DFT results

Compound	Case	Functional	Remark	C 1s binding energy shift due to final-state effects, relative to the average inside the 4H-SiC with the defect absent [eV]
nitrogen-containing SiO2 on the ±(0001) surfaces of 4H-SiC	C atom (bonded to 1 O at 1.47 Å and 3 Si at 1.93 to 1.98 Å; 2.5 Å from the defect's centre; 0.6 Å into the 4H-SiC from the interface at the C face (000-1) of 4H-SiC) at interstitial H (charge +1; 2.3 Å into the 4H-SiC from the interface at the C face (000-1) of 4H-SiC) in a stack	PBEsol ΔSCF on HSE06 geometries	atoms' shifts narrowly missed their lab check; one small model of the interface	0.18